Computed values

Calculations on an O atom (neighbours Ga at 1.85 Å (which has 4 O), Zn at 1.91 Å (4 O), In at 2.16 Å (5 O); 1.68 Å from the defect) at an O vacancy (charge +2; the missing O was bonded to 1 In, 1 Ga and 2 Zn; nearest metals Zn at 1.9 Å, Ga at 2.0 Å, Zn at 2.4 Å, In at 2.5 Å and Ga at 3.2 Å) in InGaZnO4 in the amorphous phase with r2SCAN with a full core hole (remark: such values missed their lab check; a learned potential made the glass) yield a shift in the O K-edge absorption threshold with respect to the same atom without the defect of 0.89 eV and a centre-of-gravity shift of the O K-edge absorption spectrum with respect to the same atom in the defect-free cell of 0.42 eV.
With r2SCAN with a full core hole, we obtain for an O atom (neighbours Ga at 1.84 Å (which has 4 O), In at 2.19 Å (5 O), In at 2.44 Å (5 O), In at 2.44 Å (6 O); 2.33 Å from the defect) at an O vacancy (charge 0; the missing O was bonded to 2 In and 2 Ga; nearest metals Ga at 1.6 Å, In at 2.1 Å, Ga at 2.2 Å, In at 2.4 Å and Ga at 3.4 Å) in indium gallium oxide (amorphous, 2 In per 1 Ga) (remark: such values missed their lab check; a learned potential made the glass; the structure isn't a minimum in HSE06) a shift in the O K-edge absorption threshold with respect to the same atom without the defect of -0.29 eV and a centre-of-gravity shift of the O K-edge absorption spectrum with respect to the same atom in the defect-free cell of -0.18 eV.
Calculations on an O atom (neighbours Ga at 1.90 Å (which has 4 O), In at 2.28 Å (5 O), In at 2.34 Å (6 O), In at 2.35 Å (5 O); 2.48 Å from the defect) at an O vacancy (charge 0; the missing O was bonded to 4 In; nearest metals In at 1.7 Å, In at 2.1 Å, In at 2.1 Å, In at 2.3 Å and Ga at 3.3 Å) in amorphous In-Ga-Zn-O (In:Ga:Zn = 3:2:1) with LAK with a full core hole on r2SCAN geometries (remark: such values missed their lab check; a learned potential made the glass) yield a shift in the O K-edge absorption threshold with respect to the same atom without the defect of -0.47 eV and a centre-of-gravity shift of the O K-edge absorption spectrum with respect to the same atom in the defect-free cell of -0.15 eV.
With r2SCAN with half a core hole, we obtain for an O atom (of a hydroxyl; neighbours Ga at 1.88 Å (which has 4 O), Zn at 2.00 Å (5 O); H at 0.966 Å; 0.97 Å from the defect) at interstitial H (charge +1; as a hydroxyl; nearest metals Ga at 2.4 Å, Zn at 2.4 Å, Ga at 3.0 Å, Zn at 3.1 Å and Zn at 3.5 Å) in gallium zinc oxide (amorphous, 1 Ga per 1 Zn) (remark: such values missed their lab check; a learned potential made the glass) a shift in the O K-edge absorption threshold with respect to the same atom without the defect of 1.27 eV and a centre-of-gravity shift of the O K-edge absorption spectrum with respect to the same atom in the defect-free cell of 1.13 eV.
Calculations on an O atom (of a hydroxyl; neighbours In at 2.19 Å (which has 6 O), In at 2.22 Å (6 O), In at 2.25 Å (6 O); H at 1.012 Å; 1.01 Å from the defect) at interstitial H (charge +1; as a hydroxyl; nearest metals In at 2.6 Å, In at 2.7 Å, In at 2.8 Å, In at 2.9 Å and In at 3.0 Å) in indium zinc oxide (amorphous, 2 In per 1 Zn) with LAK with a full core hole on r2SCAN geometries (remark: such values missed their lab check; a learned potential made the glass) yield a shift in the O K-edge absorption threshold with respect to the same atom without the defect of 1.73 eV and a centre-of-gravity shift of the O K-edge absorption spectrum with respect to the same atom in the defect-free cell of 1.40 eV.
Calculations on an O atom (neighbours In at 2.17 Å (which has 5 O), In at 2.20 Å (5 O), In at 2.29 Å (5 O), In at 2.45 Å (5 O); 2.4 Å from the defect) at an O vacancy (charge +2; the missing O was bonded to 3 In; nearest metals In at 2.5 Å, In at 2.6 Å, In at 2.6 Å, In at 3.4 Å and In at 3.4 Å) in amorphous In-Zn oxide (In:Zn = 5:1) with r2SCAN with a full core hole (remark: such values missed their lab check; a learned potential made the glass) yield a shift in the O K-edge absorption threshold with respect to the same atom without the defect of 0.06 eV and a centre-of-gravity shift of the O K-edge absorption spectrum with respect to the same atom in the defect-free cell of -0.22 eV.
With r2SCAN with a full core hole, we obtain for an O atom (neighbours Ga at 1.88 Å (which has 3 O), Zn at 1.92 Å (4 O), In at 2.09 Å (5 O); 2.92 Å from the defect) at an O vacancy (charge 0; the missing O was bonded to 3 Ga and 1 Zn; nearest metals Ga at 1.4 Å, Ga at 1.8 Å, Ga at 2.4 Å, Zn at 2.5 Å and Ga at 3.7 Å) in amorphous In-Ga-Zn-O (In:Ga:Zn = 1:4:1) (remark: such values missed their lab check; a learned potential made the glass) a shift in the O K-edge absorption threshold with respect to the same atom without the defect of -0.36 eV and a centre-of-gravity shift of the O K-edge absorption spectrum with respect to the same atom in the defect-free cell of 0.13 eV.
With r2SCAN with a full core hole, we obtain for an O atom (of a hydroxyl; neighbours Ga at 1.98 Å (which has 4 O), Zn at 2.26 Å (5 O), In at 2.28 Å (6 O); H at 1.016 Å; 1.02 Å from the defect) at interstitial H (charge +1; as a hydroxyl; nearest metals Ga at 2.3 Å, Zn at 2.5 Å, In at 2.7 Å, Ga at 2.7 Å and Zn at 2.8 Å) in amorphous In-Ga-Zn-O (In:Ga:Zn = 2:1:1) (remark: such values missed their lab check; a learned potential made the glass) a shift in the O K-edge absorption threshold with respect to the same atom without the defect of 1.69 eV and a centre-of-gravity shift of the O K-edge absorption spectrum with respect to the same atom in the defect-free cell of 1.13 eV.
Calculations on an O atom (neighbours Ga at 1.84 Å (which has 4 O), Zn at 1.87 Å (4 O), In at 2.19 Å (6 O); 2.65 Å from the defect) at an O vacancy (charge +2; the missing O was bonded to 2 In and 1 Zn; nearest metals In at 2.3 Å, In at 2.5 Å, Zn at 2.8 Å, Ga at 2.9 Å and Ga at 3.0 Å) in amorphous In-Ga-Zn-O (In:Ga:Zn = 2:1:3) with LAK with a full core hole on r2SCAN geometries (remark: such values missed their lab check; a learned potential made the glass) yield a shift in the O K-edge absorption threshold with respect to the same atom without the defect of -0.47 eV and a centre-of-gravity shift of the O K-edge absorption spectrum with respect to the same atom in the defect-free cell of 0.33 eV.